Formula	Symmetry	System	Method	Remark	Result
Ti3Rh2In3	P-62m	dilute Nb solute	r²SCAN	it replaces Ti; with a chemical potential of -0.44 eV for the replaced atom	solution enthalpy referenced to the pure solute element 0.39 eV
η-Ti3NiAl2N	-	neutral missing Ti atom (VTi), Ti-rich	r²SCAN	-	energy of formation 3.99 eV
Y2Cu(SO4)2(TeO3)2	#2	-	r²SCAN	-	S–O nearest-neighbor distance 1.46 Å; Te–O nearest-neighbor distance 1.89 Å; Cu–O nearest-neighbor distance 1.94 Å; Y–O nearest-neighbor distance 2.27 Å
BaSc2Si3O10	#11	K-on-Ba substitution (KBa), in the growth that favours it most	r2SCAN with HSE06 band edges	further charges may be stable	defect formation energy at the valence band maximum (q = 0) 1.51 eV; defect formation energy at the valence band maximum (q = -1) 2.93 eV